[OFR2] RuPt (P6̄m2, hexagonal): resistivity times mean free path, ρλ (in the basal plane) = 5.294 10⁻¹⁶ Ω m², resistivity times mean free path, ρλ (along c) = 5.081 10⁻¹⁶ Ω m²
[r2SCAN] HfTaMo₂ (P4/mmm, tetragonal): resistivity times mean free path, ρλ (in the basal plane) = 5.183 10⁻¹⁶ Ω m², resistivity times mean free path, ρλ (along c) = 5.607 10⁻¹⁶ Ω m²
[GAM] LaIrNi (P6̄m2, hexagonal): resistivity times mean free path, ρλ (in the basal plane) = 76.24 10⁻¹⁶ Ω m², resistivity times mean free path, ρλ (along c) = 51.84 10⁻¹⁶ Ω m², Poisson's ratio (Hill average) = 0.334, longitudinal speed of sound in a polycrystal = 3.677 km/s, transverse speed of sound in a polycrystal = 1.836 km/s, elastic Debye temperature = 222.0 K
[r2SCAN] Mo2Cu (I4/mmm), on the lattice of Mo2Al: resistivity times mean free path, ρλ (in the basal plane) = 6.848 10⁻¹⁶ Ω m², resistivity times mean free path, ρλ (along c) = 11.11 10⁻¹⁶ Ω m²
[PBEsol] Sc2AsSe (R-3m), on the lattice of Sc2AsS: resistivity times mean free path, ρλ (in the basal plane) = 13.02 10⁻¹⁶ Ω m², resistivity times mean free path, ρλ (along c) = 13.83 10⁻¹⁶ Ω m²
[r2SCAN] CaYZn (I4mm, tetragonal): resistivity times mean free path, ρλ (in the basal plane) = 20.87 10⁻¹⁶ Ω m², resistivity times mean free path, ρλ (along c) = 17.46 10⁻¹⁶ Ω m²
[PBEsol] D022 VNi₃: resistivity times mean free path, ρλ (in the basal plane) = 12.05 10⁻¹⁶ Ω m², resistivity times mean free path, ρλ (along c) = 11.42 10⁻¹⁶ Ω m²
[PBEsol] SrRuIrAs₂ (I4̄m2, tetragonal): resistivity times mean free path, ρλ (in the basal plane) = 20.15 10⁻¹⁶ Ω m², resistivity times mean free path, ρλ (along c) = 21.94 10⁻¹⁶ Ω m², Poisson's ratio (Hill average) = 0.316, longitudinal speed of sound in a polycrystal = 4.000 km/s, transverse speed of sound in a polycrystal = 2.075 km/s, elastic Debye temperature = 256.9 K
[PBEsol] MoZn₃ (P4/mmm, tetragonal): resistivity times mean free path, ρλ (in the basal plane) = 8.033 10⁻¹⁶ Ω m², resistivity times mean free path, ρλ (along c) = 11.00 10⁻¹⁶ Ω m²
[PBEsol] V2Ag2C (R-3m): resistivity times mean free path, ρλ (in the basal plane) = 10.58 10⁻¹⁶ Ω m², resistivity times mean free path, ρλ (along c) = 15.04 10⁻¹⁶ Ω m², Poisson's ratio (Hill average) = 0.324, longitudinal speed of sound in a polycrystal = 5.310 km/s, transverse speed of sound in a polycrystal = 2.711 km/s, elastic Debye temperature = 383.1 K
[PBEsol] InZn (I4₁/amd, tetragonal): resistivity times mean free path, ρλ (in the basal plane) = 6.947 10⁻¹⁶ Ω m², resistivity times mean free path, ρλ (along c) = 5.534 10⁻¹⁶ Ω m²
[LDA] BaAgGe (P6̄m2, hexagonal): resistivity times mean free path, ρλ (in the basal plane) = 12.45 10⁻¹⁶ Ω m², resistivity times mean free path, ρλ (along c) = 27.77 10⁻¹⁶ Ω m²
[r2SCAN] PtRh (R3̄m, rhombohedral): resistivity times mean free path, ρλ (in the basal plane) = 3.626 10⁻¹⁶ Ω m², resistivity times mean free path, ρλ (along c) = 3.524 10⁻¹⁶ Ω m²
[PBEsol] SrRhGe₂Si (I4mm, tetragonal): resistivity times mean free path, ρλ (in the basal plane) = 19.80 10⁻¹⁶ Ω m², resistivity times mean free path, ρλ (along c) = 13.19 10⁻¹⁶ Ω m², Poisson's ratio (Hill average) = 0.293, longitudinal speed of sound in a polycrystal = 4.962 km/s, transverse speed of sound in a polycrystal = 2.685 km/s, elastic Debye temperature = 334.1 K
[PBEsol] Sr₂PdZnN (P4/mmm, tetragonal): resistivity times mean free path, ρλ (in the basal plane) = 23.09 10⁻¹⁶ Ω m², resistivity times mean free path, ρλ (along c) = 14.13 10⁻¹⁶ Ω m², Poisson's ratio (Hill average) = 0.260, longitudinal speed of sound in a polycrystal = 4.310 km/s, transverse speed of sound in a polycrystal = 2.454 km/s, elastic Debye temperature = 295.1 K
[PBEsol] LaRh₂SiAs (I4mm, tetragonal): resistivity times mean free path, ρλ (in the basal plane) = 17.59 10⁻¹⁶ Ω m², resistivity times mean free path, ρλ (along c) = 12.09 10⁻¹⁶ Ω m², Poisson's ratio (Hill average) = 0.266, longitudinal speed of sound in a polycrystal = 5.404 km/s, transverse speed of sound in a polycrystal = 3.051 km/s, elastic Debye temperature = 389.4 K
[r2SCAN] Zr₂PtPdSi₂ (P6̄m2, hexagonal) (remark: doubtful: it relaxed to a cell whose proportions differ from the given one's by over 8%): resistivity times mean free path, ρλ (in the basal plane) = 17.39 10⁻¹⁶ Ω m², resistivity times mean free path, ρλ (along c) = 9.062 10⁻¹⁶ Ω m², Poisson's ratio (Hill average) = 0.325, longitudinal speed of sound in a polycrystal = 5.269 km/s, transverse speed of sound in a polycrystal = 2.686 km/s, elastic Debye temperature = 345.7 K
[r2SCAN] Cu (R3̄m, rhombohedral): resistivity times mean free path, ρλ (in the basal plane) = 6.769 10⁻¹⁶ Ω m², resistivity times mean free path, ρλ (along c) = 7.031 10⁻¹⁶ Ω m²
[PBEsol] TiHfZr₂ (P4/mmm, tetragonal), using the ScHfZr₂ cell parameters: resistivity times mean free path, ρλ (in the basal plane) = 6.255 10⁻¹⁶ Ω m², resistivity times mean free path, ρλ (along c) = 6.435 10⁻¹⁶ Ω m²
[PBEsol] Ag3IrAu2 (P4/mmm): resistivity times mean free path, ρλ (in the basal plane) = 7.684 10⁻¹⁶ Ω m², resistivity times mean free path, ρλ (along c) = 22.89 10⁻¹⁶ Ω m², Poisson's ratio (Hill average) = 0.388, longitudinal speed of sound in a polycrystal = 3.799 km/s, transverse speed of sound in a polycrystal = 1.625 km/s, elastic Debye temperature = 216.0 K
[PBEsol] BaAu₃Ga (I4mm, tetragonal): resistivity times mean free path, ρλ (in the basal plane) = 14.74 10⁻¹⁶ Ω m², resistivity times mean free path, ρλ (along c) = 22.19 10⁻¹⁶ Ω m², Poisson's ratio (Hill average) = 0.442, longitudinal speed of sound in a polycrystal = 2.789 km/s, transverse speed of sound in a polycrystal = 0.899 km/s, elastic Debye temperature = 107.6 K
[PBEsol] AuPd₃ (I4/mmm, tetragonal): resistivity times mean free path, ρλ (in the basal plane) = 7.279 10⁻¹⁶ Ω m², resistivity times mean free path, ρλ (along c) = 7.691 10⁻¹⁶ Ω m²
[PBEsol] Sc₂N (I4₁/amd, tetragonal): resistivity times mean free path, ρλ (in the basal plane) = 15.06 10⁻¹⁶ Ω m², resistivity times mean free path, ρλ (along c) = 13.05 10⁻¹⁶ Ω m², Poisson's ratio (Hill average) = 0.228, longitudinal speed of sound in a polycrystal = 7.792 km/s, transverse speed of sound in a polycrystal = 4.627 km/s, elastic Debye temperature = 611.4 K
[PBEsol] ZrCuAg (P4/nmm, tetragonal): resistivity times mean free path, ρλ (in the basal plane) = 13.79 10⁻¹⁶ Ω m², resistivity times mean free path, ρλ (along c) = 16.94 10⁻¹⁶ Ω m², Poisson's ratio (Hill average) = 0.331, longitudinal speed of sound in a polycrystal = 4.634 km/s, transverse speed of sound in a polycrystal = 2.327 km/s, elastic Debye temperature = 303.3 K